Simulation summary

| formula | symmetry | theory | result |
|---|---|---|---|
| SrZnHf2N4 | Cmcm | r²SCAN+SOC | spin-orbit-induced spin splitting in the valence band 0.00 meV; spin-splitting coefficient α_VB 0.00 eV Å; SOC-induced conduction-band spin splitting 0.00 meV; k-linear conduction-band spin-splitting coefficient 0.00 eV Å |
| PdPtSi | P-62m, No. 189 | r2SCAN meta-GGA | shortest Pt–Si distance 2.37 Å; shortest Pd–Si distance 2.52 Å |
| Y5PdIn2 | Pbam, No. 55 | r2SCAN meta-GGA | hyperbolic spectral bandwidth Δ(ħω) 0.00 eV; mean imaginary part of the interband dielectric function from 800 to 2500 nm 37 |
| KSbBr4 | C2/c, No. 15 | r²SCAN+rVV10 | electron band mass 1.80 mₑ |